Computed values

1. rock-salt TiN (Fm-3m), +1% uniaxial strain along [111]: DFT-PBE a-axis length 4.256 Å, mass density 5.330 g/cc, mean nearest-neighbour distance 2.128 Å, shortest Ti–neighbor distance in the first coordination shell 2.128 Å, longest Ti–neighbour distance in the first coordination sphere 2.128 Å, average lateral strain -0.256 %; vs experiment: unstrained TiN (Fm-3m): a = 4.249 Å; unstrained TiN (face-centred cubic, Fm-3m): density 5.4 g/cm³ (298 K)